First-principles data

The recoil ejection of HfBr2 from the surface of monoclinic HfO2(-111), starting from the bare surface, with 2 Br put in place of O at 3.1 per nm² (collective kick of the HfBr2 unit (shared ligands in) along the surface normal, outward, 4 Hf–O and 3 Br–Hf bonds to the surface, Hf at −2.50 Å relative to the highest atom, 1.31 nm² cell, 0 K) was studied in HSE06 on r2SCAN geometries (remark: not checked against measurements), where its unrelaxed binding energy of HfBr2 (cost of removal as a neutral unit, all atoms fixed) equals 19.01 eV.

The recoil ejection of H from the surface of Si(100)(2×1) with H–Si–Si–H dimers after taking up 3.4 × 10¹⁴ HCl/cm² (momentum imparted along the outward normal to H lying 2.10 Å below the uppermost atom and held to the surface by 1 H-Si bond, 1.18 nm² surface cell at 0 K) was studied in RPBE on r2SCAN geometries (remark: the same calculation in r2SCAN missed its lab check on differences between elements' cohesive energies), where its E_removal (neutral H to infinite separation, unrelaxed) equals 3.32 eV.